Simulation summary

According to HSE06+SOC, the InxGa1−xN (x = 0.1875)/InxAl1−xN (x = 0.3125) interface, coherently strained to (0001)-oriented ZnO has a conduction band discontinuity ΔE_c (positive if higher in In0.3125Al0.6875N) of 0.389 eV, a calculated E_g(In0.1875Ga0.8125N) of 2.402 eV and a calculated E_g(In0.3125Al0.6875N) of 2.947 eV.

At the HSE06+SOC level, the Al0.8125Ga0.1875As0.125Sb0.875/GaSb interface, coherently strained to (001)-oriented GaSb shows a conduction band discontinuity ΔE_c (positive if higher in GaSb) of -0.419 eV, a valence band discontinuity ΔE_v (positive if higher in Al0.8125Ga0.1875As0.125Sb0.875) of -0.417 eV, a calculated E_g(Al0.8125Ga0.1875As0.125Sb0.875) of 1.425 eV and a calculated E_g(GaSb) of 0.589 eV.

At the HSE06+SOC level, the InP/Hg0.1875Zn0.4375Mg0.375S0.0625Se0.5Te0.4375 interface, coherently strained to (110)-oriented InP (remark: this method failed a lab check: barrier for electrons) shows a conduction band discontinuity ΔE_c (positive if higher in Hg0.1875Zn0.4375Mg0.375S0.0625Se0.5Te0.4375) of 0.350 eV.

At the a dielectric-dependent hybrid+SOC level, KNbO3/PbSnO3 on KNbO3(001) (remark: this method failed a lab check: barrier for electrons) shows a conduction band discontinuity ΔE_c (positive if higher in PbSnO3) of 0.670 eV.

According to a dielectric-dependent hybrid+SOC, La0.5Bi0.5AlO3/LaAl0.75Lu0.25O3 on LaAl0.75Lu0.25O3(001) (remark: this method failed a lab check: barrier for electrons) has a conduction band discontinuity ΔE_c (positive if higher in LaAl0.75Lu0.25O3) of 1.430 eV.

At the HSE06+SOC level, the Si1−xGex (x = 0.21875)/Si1−xGex (x = 0.75) interface, coherently strained to (110)-oriented Si0.5Ge0.5 shows a conduction band discontinuity ΔE_c (positive if higher in Si0.25Ge0.75) of 0.273 eV, a valence band discontinuity ΔE_v (positive if higher in Si0.78125Ge0.21875) of -0.446 eV, a calculated E_g(Si0.78125Ge0.21875) of 0.988 eV and a calculated E_g(Si0.25Ge0.75) of 0.815 eV.

According to HSE06+SOC, Al0.375Ga0.625Sb/AlAs0.0625Sb0.9375 on GaSb(001) has a conduction band discontinuity ΔE_c (positive if higher in AlAs0.0625Sb0.9375) of 0.117 eV, a valence band discontinuity ΔE_v (positive if higher in Al0.375Ga0.625Sb) of 0.327 eV, a calculated E_g(Al0.375Ga0.625Sb) of 1.058 eV and a calculated E_g(AlAs0.0625Sb0.9375) of 1.502 eV.

According to HSE06+SOC, the In0.4375Ga0.5625As0.125P0.875/MgS0.75Se0.125Te0.125 interface, coherently strained to (110)-oriented GaAs (remark: this method failed a lab check: barrier for electrons) has a conduction band discontinuity ΔE_c (positive if higher in MgS0.75Se0.125Te0.125) of 0.396 eV.

At the a dielectric-dependent hybrid+SOC level, Ba0.5Sr0.5HfO3/BaTiO3 on PrScO3(001) (remark: this method failed a lab check: barrier for electrons) shows a conduction band discontinuity ΔE_c (positive if higher in BaTiO3) of -2.104 eV.

According to HSE06+SOC, the InxGa1−xN (x = 0.1875)/GaN interface, coherently strained to (0001)-oriented GaN has a conduction band discontinuity ΔE_c (positive if higher in GaN) of 0.532 eV, a calculated E_g(In0.1875Ga0.8125N) of 2.385 eV and a calculated E_g(GaN) of 3.223 eV.

According to HSE06+SOC, the GaSb/In0.125Ga0.875As0.1875Sb0.8125 interface, coherently strained to (001)-oriented GaSb has a conduction band discontinuity ΔE_c (positive if higher in In0.125Ga0.875As0.1875Sb0.8125) of -0.281 eV, a valence band discontinuity ΔE_v (positive if higher in GaSb) of 0.046 eV, a calculated E_g(GaSb) of 0.589 eV and a calculated E_g(In0.125Ga0.875As0.1875Sb0.8125) of 0.355 eV.

According to HSE06+SOC, the InP/InAs1−xPx (x = 0.25) interface, coherently strained to (110)-oriented In0.5625Al0.4375As has a conduction band discontinuity ΔE_c (positive if higher in InAs0.75P0.25) of -0.273 eV, a valence band discontinuity ΔE_v (positive if higher in InP) of -0.480 eV, a calculated E_g(InP) of 1.351 eV and a calculated E_g(InAs0.75P0.25) of 0.597 eV.

According to HSE06+SOC, the InxGa1−xP (x = 0.0625)/AlP interface, coherently strained to (001)-oriented GaP has a conduction band discontinuity ΔE_c (positive if higher in AlP) of -0.585 eV, a valence band discontinuity ΔE_v (positive if higher in In0.0625Ga0.9375P) of 0.628 eV, a calculated E_g(In0.0625Ga0.9375P) of 2.161 eV and a calculated E_g(AlP) of 2.204 eV.

At the HSE06+SOC level, the InAs/Al0.25Ga0.75As0.125Sb0.875 interface, coherently strained to (110)-oriented InAs shows a conduction band discontinuity ΔE_c (positive if higher in Al0.25Ga0.75As0.125Sb0.875) of 0.996 eV, a valence band discontinuity ΔE_v (positive if higher in InAs) of -0.471 eV, a calculated E_g(InAs) of 0.300 eV and a calculated E_g(Al0.25Ga0.75As0.125Sb0.875) of 0.826 eV.

At the HSE06+SOC level, the AlAs1−xSbx (x = 0.3125)/AlAs interface, coherently strained to (001)-oriented GaAs shows a conduction band discontinuity ΔE_c (positive if higher in AlAs) of 0.036 eV, a valence band discontinuity ΔE_v (positive if higher in AlAs0.6875Sb0.3125) of 0.646 eV, a calculated E_g(AlAs0.6875Sb0.3125) of 1.289 eV and a calculated E_g(AlAs) of 1.971 eV.

According to HSE06+SOC, the GaAs1−xPx (x = 0.6875)/AlAs1−xPx (x = 0.125) interface, coherently strained to (001)-oriented In0.375Ga0.625P has a conduction band discontinuity ΔE_c (positive if higher in AlAs0.875P0.125) of -0.242 eV, a valence band discontinuity ΔE_v (positive if higher in GaAs0.3125P0.6875) of 0.380 eV, a calculated E_g(GaAs0.3125P0.6875) of 1.795 eV and a calculated E_g(AlAs0.875P0.125) of 1.933 eV.

According to HSE06+SOC, the In0.1875Al0.75Ga0.0625Sb/InxGa1−xAs (x = 0.5625) interface, coherently strained to (001)-oriented In0.875Al0.125As has a conduction band discontinuity ΔE_c (positive if higher in In0.5625Ga0.4375As) of -1.169 eV, a valence band discontinuity ΔE_v (positive if higher in In0.1875Al0.75Ga0.0625Sb) of 0.333 eV, a calculated E_g(In0.1875Al0.75Ga0.0625Sb) of 1.165 eV and a calculated E_g(In0.5625Ga0.4375As) of 0.329 eV.

According to HSE06+SOC, the InP/In0.75Ga0.25As0.5P0.5 interface, coherently strained to (001)-oriented AlAs0.25Sb0.75 has a conduction band discontinuity ΔE_c (positive if higher in In0.75Ga0.25As0.5P0.5) of -0.214 eV, a valence band discontinuity ΔE_v (positive if higher in InP) of -0.214 eV, a calculated E_g(InP) of 1.095 eV and a calculated E_g(In0.75Ga0.25As0.5P0.5) of 0.666 eV.

At the HSE06+SOC level, Al0.0625Ga0.9375Sb/AlSb on GaSb(001) shows a conduction band discontinuity ΔE_c (positive if higher in AlSb) of 0.398 eV, a valence band discontinuity ΔE_v (positive if higher in Al0.0625Ga0.9375Sb) of 0.418 eV, a calculated E_g(Al0.0625Ga0.9375Sb) of 0.640 eV and a calculated E_g(AlSb) of 1.456 eV.

According to HSE06+SOC, the Si1−xGex (x = 0.28125)/Si1−xGex (x = 0.46875) interface, coherently strained to (001)-oriented Si0.5Ge0.5 has a conduction band discontinuity ΔE_c (positive if higher in Si0.53125Ge0.46875) of 0.181 eV, a valence band discontinuity ΔE_v (positive if higher in Si0.71875Ge0.28125) of -0.108 eV, a calculated E_g(Si0.71875Ge0.28125) of 0.883 eV and a calculated E_g(Si0.53125Ge0.46875) of 0.955 eV.

At the HSE06+SOC level, the GaN/AlxGa1−xN (x = 0.1875) interface, coherently strained to (0001)-oriented AlN shows a conduction band discontinuity ΔE_c (positive if higher in Al0.1875Ga0.8125N) of 0.221 eV, a calculated E_g(GaN) of 3.325 eV and a calculated E_g(Al0.1875Ga0.8125N) of 3.693 eV.

At the HSE06+SOC level, In0.75Al0.25P/InAs0.4375P0.5625 on AlP0.3125Sb0.6875(001) shows a conduction band discontinuity ΔE_c (positive if higher in InAs0.4375P0.5625) of -0.525 eV, a valence band discontinuity ΔE_v (positive if higher in In0.75Al0.25P) of -0.222 eV, a calculated E_g(In0.75Al0.25P) of 1.631 eV and a calculated E_g(InAs0.4375P0.5625) of 0.885 eV.

At the HSE06+SOC level, the Ge/Si1−xGex (x = 0.875) interface, coherently strained to (001)-oriented Si0.25Ge0.75 shows a conduction band discontinuity ΔE_c (positive if higher in Si0.125Ge0.875) of 0.025 eV, a valence band discontinuity ΔE_v (positive if higher in Ge) of 0.128 eV, a calculated E_g(Ge) of 0.704 eV and a calculated E_g(Si0.125Ge0.875) of 0.856 eV.

According to HSE06+SOC, the In0.4375Al0.375Ga0.1875As/GaAs1−xPx (x = 0.25) interface, coherently strained to (110)-oriented GaAs has a conduction band discontinuity ΔE_c (positive if higher in GaAs0.75P0.25) of 0.040 eV, a valence band discontinuity ΔE_v (positive if higher in In0.4375Al0.375Ga0.1875As) of 0.096 eV, a calculated E_g(In0.4375Al0.375Ga0.1875As) of 1.332 eV and a calculated E_g(GaAs0.75P0.25) of 1.468 eV.

At the HSE06+SOC level, the Si1−xGex (x = 0.46875)/Si1−xGex (x = 0.875) interface, coherently strained to (001)-oriented Si0.0625Ge0.9375 shows a conduction band discontinuity ΔE_c (positive if higher in Si0.125Ge0.875) of 0.375 eV, a valence band discontinuity ΔE_v (positive if higher in Si0.53125Ge0.46875) of -0.231 eV, a calculated E_g(Si0.53125Ge0.46875) of 0.690 eV and a calculated E_g(Si0.125Ge0.875) of 0.834 eV.

At the a dielectric-dependent hybrid+SOC level, the SrHfO3/BaTiO3 interface, coherently strained to (001)-oriented SrHfO3 (remark: this method failed a lab check: barrier for electrons) shows a conduction band discontinuity ΔE_c (positive if higher in BaTiO3) of -2.471 eV.

At the HSE06+SOC level, InP/ZnS0.25Te0.75 on InP(110) (remark: this method failed a lab check: barrier for electrons) shows a conduction band discontinuity ΔE_c (positive if higher in ZnS0.25Te0.75) of 0.642 eV.

According to HSE06+SOC, the InxGa1−xP (x = 0.4375)/AlxGa1−xAs (x = 0.375) interface, coherently strained to (001)-oriented GaAs has a conduction band discontinuity ΔE_c (positive if higher in Al0.375Ga0.625As) of 0.114 eV, a valence band discontinuity ΔE_v (positive if higher in In0.4375Ga0.5625P) of -0.257 eV, a calculated E_g(In0.4375Ga0.5625P) of 1.955 eV and a calculated E_g(Al0.375Ga0.625As) of 1.812 eV.

According to HSE06+SOC, the ZnSe1−xTex (x = 0.6875)/CdxMg1−xS (x = 0.875) interface, coherently strained to (001)-oriented InP has a conduction band discontinuity ΔE_c (positive if higher in Cd0.875Mg0.125S) of -0.921 eV, a valence band discontinuity ΔE_v (positive if higher in ZnSe0.3125Te0.6875) of 1.376 eV, a calculated E_g(ZnSe0.3125Te0.6875) of 1.854 eV and a calculated E_g(Cd0.875Mg0.125S) of 2.309 eV.

According to a dielectric-dependent hybrid+SOC, NaTa0.5Nb0.5O3/K0.5Na0.5NbO3 on SrTiO3(001) (remark: this method failed a lab check: barrier for electrons) has a conduction band discontinuity ΔE_c (positive if higher in K0.5Na0.5NbO3) of -0.578 eV.

According to HSE06+SOC, the In0.1875Al0.8125As0.125P0.875/AlxGa1−xAs (x = 0.4375) interface, coherently strained to (001)-oriented In0.5Ga0.5P has a conduction band discontinuity ΔE_c (positive if higher in Al0.4375Ga0.5625As) of 0.459 eV, a valence band discontinuity ΔE_v (positive if higher in In0.1875Al0.8125As0.125P0.875) of -0.551 eV, a calculated E_g(In0.1875Al0.8125As0.125P0.875) of 1.995 eV and a calculated E_g(Al0.4375Ga0.5625As) of 1.903 eV.

At the HSE06+SOC level, the Zn0.25Cd0.4375Mg0.3125Se/AlAs1−xSbx (x = 0.375) interface, coherently strained to (110)-oriented InP (remark: this method failed a lab check: barrier for electrons) shows a conduction band discontinuity ΔE_c (positive if higher in AlAs0.625Sb0.375) of 0.634 eV.